Simulation summary

crystal & space group & case & theory & remark & result \\
\hline
Sc$_4$GeTe$_3$ & R$\bar{3}$m & - & r2SCAN+rVV10 & - & net spin moment 0.00 μ_B/atom \\
CaMg$_2$Au$_4$ & I4/mmm & - & r2SCAN, from the Fermi surface & - & average plasma frequency ω$_p$ 5.44 eV \\
wurtzite-stannite Cu$_2$MgSiSe$_4$ & - & - & hybrid DFT (HSE06) & - & calculated bandgap energy 2.15 eV \\
rock-salt LiCl & Fm-3m & (100) surface & DFT (r2SCAN) & - & IP 7.43 eV \\
Hg$_3$BeSe$_4$ & I$\bar{4}$2m & - & r2SCAN+rVV10, without spin-orbit coupling, over all directions & - & electron band mass 0.05 m₀ \\
double perovskite Sr$_2$AlNbO$_6$ & - & - & DFT (r2SCAN) & - & ion-clamped dielectric constant (r²SCAN) 4.24 \\
Co$_2$Ge$_3$ (11$\bar{1}$) surface & C2/c & - & DFT (r2SCAN) & - & surface energy σ 1.07 J m-2 \\
MnAsO4·H2O & C2/c & - & r2SCAN+U with the gap of HSE06, with independent particles & - & k$_{film}$(193 nm) 0.32; index of refraction of the film at 193 nm 2.06 \\
Mg4CdS5 & I-4m2 & - & r2SCAN, for one domain at 0 K & - & absolute c-axis piezoelectric strain coefficient d$_{33}$ 0.0 pC/N \\
MgAl$_2$SiN$_4$ & Pmn2$_1$ & temperature: 300 & Boltzmann equation in PET-MAD, on a structure that the potential relaxed and DFT didn't & - & average κ$_L$ at room temperature (MLIP, BTE) 91.80 W/m-K; highest principal lattice thermal conductivity at room temperature from the Peierls–Boltzmann equation with a machine-learned force field 94.09 W/m-K; lowest directional lattice thermal conductivity at room temperature from the Boltzmann transport equation with a machine-learning interatomic potential 89.40 W/m-K; max/min LTC anisotropy at room temperature (MLIP-BTE) 1.05; average lattice thermal conductivity without isotope scattering at room temperature from the Boltzmann transport equation with a machine-learned interatomic potential 95.52 W/m-K; mean relative phonon linewidth at room temperature (BTE, machine-learning potential) 0.31 % \\
CuV$_5$O$_{12}$ & C2/m & - & r2SCAN+U & - & calculated Kane energy E$_P$ of the lowest direct interband transition 0.06 eV; calculated offset of the absorption edge above E$_g$ 0.16 eV; birefringence value (Δn) at λ = 589 nm 1.072; refractive index at a wavelength of 589 nm 3.30 \\
ordered Cd$_{0.8}$Zn$_{0.2}$Se & R3m & - & r2SCAN+rVV10 & - & lattice thermal conductivity κ$_a$ at room temperature from r2SCAN BTE calculations 4.35 W/m-K; lattice thermal conductivity along the b axis at room temperature (BTE, r2SCAN) 4.35 W/m-K; phonon thermal conductivity along the c axis at room temperature from r2SCAN Boltzmann transport calculations 3.68 W/m-K; phonon mean free path at 50% cumulative lattice thermal conductivity at room temperature (BTE, r2SCAN) 84.7 nm; direction-averaged phonon thermal conductivity of the isotopically pure crystal at room temperature from the Boltzmann transport equation with r2SCAN 4.19 W/m-K; four-phonon (4ph) share of scattering among the phonons responsible for heat transport at room temperature from the Peierls–Boltzmann equation in r2SCAN 29.9 % \\
GaCrTeO$_6$ & P4$_2$nm & temperature: 300, mass of: Te, mass: 179.0 & Boltzmann equation in r2SCAN+U, with Te's mass set to 179 & without scattering by spins & r2SCAN+U phonon thermal conductivity in the b direction at room temperature from the Boltzmann transport equation with one element's atomic mass changed 23.64 W/m-K; c-axis lattice thermal conductivity at room temperature from the Boltzmann transport equation in r2SCAN+U with the atomic mass of one element modified 26.52 W/m-K \\
Ba2V2Te2O11 & P21/m & - & Boltzmann equation in r2SCAN+U & - & relative coherence contribution to the lattice thermal conductivity at room temperature (r2SCAN+U) 40.54 %; κ$_L$,max/κ$_L$,min at room temperature from the r²SCAN+U phonon BTE 1.46; r2SCAN+U BTE phonon thermal conductivity κ$_{ph}$ in the direction of poorest heat conduction at room temperature 0.74 W/m-K; r2SCAN+U average phonon linewidth-to-frequency ratio at room temperature 5.6 %; directionally averaged κ$_L$ at room temperature (BTE, r2SCAN+U) 0.91 W/m-K \\
BiSb2Se3 & P-3m1 & - & r2SCAN+rVV10 & - & lowest zone-center optical phonon frequency 16 cm-1; highest zone-centre vibrational wavenumber excluding the longitudinal-optical (LO) shift 198 cm-1 \\
BaSrMo$_2$O$_6$ & Fm$\bar{3}$m & - & DFT (r2SCAN) & - & average volume per atom 13.0 Å3/atom \\
TaRh$_6$In$_5$ & P$\bar{3}$m1 & - & DFT (r2SCAN) & the magnetic order is undecided & max. atomic moment 0.23 μB; magnetization 0.07 T; magnitude of the spin polarisation P at the Fermi energy 21 %; min(E$_{non}$-FM) − E$_{FM}$ 2 meV per magnetic atom \\
Bi$_3$GaSe$_6$ & R3m & - & r2SCAN+rVV10 & - & theoretical density 7.16 g/cm^3; decomposition energy (negative if stable) 76 meV atom⁻¹; atomization energy per atom 3.11 eV/atom \\
KBaAg$_2$Te$_4$ (101) surface & I4mm & - & r2SCAN+rVV10 & - & surface energy σ 0.51 J m-2 \\
Na$_4$TiO$_4$ (110) surface & P$\bar{1}$ & - & DFT (r2SCAN) & - & surface energy σ 0.64 J m-2 \\
La$_3$Al$_{11}$ & Immm & - & DFT (r2SCAN) & - & average volume per atom 21.0 Å3/atom \\
ScPt$_2$Si (132) surface & Cmcm & - & DFT (r2SCAN) & - & work function φ 4.11 eV \\
PbGe(BO$_3$)$_2$ & R$\bar{3}$ & - & Boltzmann equation in the hybrid HSE06 & - & off-diagonal fraction κ$_{OD}$/κ$_L$ at room temperature from phonon Boltzmann transport at the HSE06 level 5.37 %; highest-to-lowest directional ratio of lattice thermal conductivity κ$_l$ at room temperature obtained by solving the BTE with HSE06 1.72; HSE06-BTE phonon thermal conductivity at room temperature, minimised over all directions 3.42 W/m-K; HSE06-BTE average phonon linewidth normalized by frequency at room temperature 2.01 %; HSE06 lattice thermal conductivity κ$_{lat}$ at room temperature, averaged over x, y and z 5.07 W/m-K \\
TaPd$_9$Sn$_2$ & P4/mmm & - & the Boltzmann equation for a metal (r2SCAN, scaled by Ziman's formula, with PBEsol's spin-orbit correction) & - & phonon-limited resistivity at 77 K from the Ziman formula (r2SCAN, including any spin-orbit correction) 7.16 uOhm cm \\
Zr$_2$ZnAl$_3$ & R$\bar{3}$m & - & r2SCAN+rVV10 & - & G 104 GPa; modulus of elasticity 244 GPa \\
LaIn$_2$Bi & P4/mmm & - & r2SCAN+rVV10 & - & theoretical density 8.52 g/cm^3; decomposition energy (negative if stable) 19 meV atom⁻¹; atomization energy per atom 3.65 eV/atom; DOS at E$_F$ 0.48 per eV per atom \\
YZr$_3$N$_4$ & Cmmm & - & DFT (r2SCAN) & - & root mean square Fermi velocity 8.69 10⁵ m/s; unscreened plasma frequency along a 6.82 eV; plasma frequency along the b axis 6.63 eV; ω$_p$,c 6.60 eV \\
Ti2SnN & P63/mmc & - & DFT (r2SCAN) & - & net spin moment 0.00 μ_B/atom \\
FeSiB & C2/m & - & DFT (r2SCAN) & - & G 156 GPa; modulus of elasticity 376 GPa \\
Y$_3$PtAg$_2$ & P$\bar{3}$m1 & - & the bands' velocities (r2SCAN, with PBEsol's spin-orbit correction) & - & bare plasma frequency from the r2SCAN functional, after any correction for spin-orbit effects 3.86 eV \\
YHf3N4 & P63/mmc & - & r2SCAN, from the Fermi surface & - & average plasma frequency ω$_p$ 5.30 eV \\
AgGaGeS$_4$ & P1 & - & perturbation theory (r2SCAN) & - & high-frequency dielectric constant used as input to AMSET 5.5 \\